Computed values

[r2SCAN+rVV10] antipolar o-ZrO2 (Pbca) with 12.5% of cation sites occupied by Al and 6.25% by Mo, no applied stress, one SQS realization with cell contents Zr26Al4Mo2O64: volume per cation site = 32.69 Å³
[r2SCAN+rVV10] barium-doped tetragonal Hf0.5Zr0.5O2 (space group P42/nmc) with Ba on 6.25% of its cation sites and compensating vacancies on 3.12% of its O sites, in-plane lattice fixed to the polar phase's (111) plane at 0% biaxial strain, most stable orientation of this phase, one Hf15Zr15Ba2O62 special quasirandom structure (remark: the tetragonal cell is distorted, and is tetragonal only on average): volume per cation site = 34.27 Å³, mean in-plane stress (positive if tensile) = 1.0 GPa